Computed values

1. beta-Si3N4 (space group P63/m), interstitial Ta, charge -2, spin 1/2, about C1 symmetry, nucleus: Si with 4 N at 1.73 to 1.76 Å, 3.51 Å from the atom with the most spin: DD-PBE0 on HSE06 geometries (remark: a lower, rearranged state exists) atomic spin population (Voronoi partitioning) 0.006 electrons
2. baddeleyite-type HfO<sub>2</sub>, Ta on the Hf site (Ta<sub>Hf</sub>), charge -1, spin 1, about C1 symmetry, nucleus: Hf with 7 O at 2.04 to 2.26 Å, 3.39 Å from the atom with the most spin: PBEsol on HSE06 geometries atomic spin population (Voronoi partitioning) 0.032 electrons
3. c-Si, interstitial Y (Y<sub>i</sub>), charge 0, spin 3/2, about Td symmetry, nucleus: Si with 4 Si at 2.35 Å, 9.73 Å from the atom with the most spin, mean of 12 alike: r2SCAN on HSE06 geometries (remark: the ground state is unsure; probably depends on the cell's size) atomic spin population (Voronoi partitioning) 0.004 electrons
4. 3C-SiC, carbon divacancy (V<sub>C</sub>–V<sub>C</sub>), 3C polytype, charge +1, spin 1/2, about Cs symmetry, nucleus: Si with 4 C at 1.88 to 1.90 Å, 3.06 Å from the atom with the most spin, mean of 2 alike: PBEsol on HSE06 geometries atomic spin population (Voronoi partitioning) 0.009 electrons
5. alpha-quartz SiO<sub>2</sub> (space group P3<sub>2</sub>21, trigonal), interstitial Cu (Cu<sub>i</sub>), charge 0, spin 1/2, about C2 symmetry, nucleus: Si with 4 O at 1.64 to 1.71 Å and 1 Cu at 2.33 Å, 2.33 Å from the atom with the most spin: PBEsol on HSE06 geometries (remark: this charge is never the stable one) atomic spin population (Voronoi partitioning) 0.149 electrons
6. zinc-blende SiGe, Cu on the Si site (Cu<sub>Si</sub>), an ordered alloy, charge 0, spin 1/2, about Cs symmetry, nucleus: Ge with 4 Si at 2.40 to 2.41 Å, 3.95 Å from the atom with the most spin: DD-PBE0 on HSE06 geometries (remark: not the lowest state that a search found; not HSE06's ground state; probably depends on the cell's size; a mean over unlike nuclei or directions; sensitive to the k-mesh) atomic spin population (Voronoi partitioning) 0.029 electrons
7. sinoite (Si<sub>2</sub>N<sub>2</sub>O), Fe on the Si site (Fe<sub>Si</sub>), charge 0, spin 2, about C1 symmetry, nucleus: Fe with 1 O at 1.77 Å and 3 N at 1.81 to 1.88 Å, part of the defect and with the most spin: PBEsol on HSE06 geometries atomic spin population (Voronoi partitioning) 3.075 electrons